Cr at the bcc Mo Σ19 (116)[11̄0] symmetric tilt boundary, lowest-energy site, one solute atom per 0.61 nm²
functional: DFT-r2SCAN
minimum Cr-Mo distance from the solute: 2.44 angstrom
Bader charge of the Cr solute: 0.00 e
m_Hirshfeld of the Cr solute: 0.00 μB
Voronoi atomic volume of segregated Cr: 13.4 Å³

amorphous In-Ga-Zn-O (In:Ga:Zn = 4:1:1), In atom (neighbours O at 2.12, 2.14, 2.18, 2.21 and 2.25 Å; nearest metal In at 3.27 Å; 4.9 Å from the defect) at an O vacancy (charge +1; the missing O was bonded to 2 In, 1 Ga and 1 Zn; nearest metals Zn at 1.9 Å, Ga at 2.0 Å, In at 2.5 Å, In at 2.7 Å and Ga at 3.2 Å)
functional: LAK on r2SCAN geometries
remark: a learned potential made the glass; the structure isn't a minimum in HSE06; this form is never the stable one in HSE06
s contribution to the local spin moment in the PAW sphere: 0.001 electrons
p-orbital spin population in the atom's PAW sphere: 0.001 electrons
local d spin magnetization in the PAW sphere: 0.001 electrons

oxygen-deficient ferroelectric o-phase ZrO₂ (Pca2_1), uncompensated, O-site vacancy fraction 1.56%, Zr₃₂O₆₃ supercell of a (111) film at +2% biaxial strain, uniform switching path through the tetragonal structure
functional: r2SCAN+rVV10
remark: this method missed its lab check; real films switch at far lower fields
theoretical intrinsic coercivity from the steepest slope of the polarization-reversal path, forward: 7.9 MV/cm
ideal coercive field from the steepest point of the switching energy profile, backward: 7.9 MV/cm

reaction Ir(cod)(Cp)* → Ir(cod)* + (Cp)* on Ir(111) precovered with 1.2 (Cp) per nm², 1.61 nm² cell, cod: 1,5-cyclooctadiene
functional: RPBE//rev-vdW-DF2
remark: DFT didn't follow the whole path; the reactant is unbound in this method, so this means little
forward activation barrier from the adsorbed reactant: 1.38 eV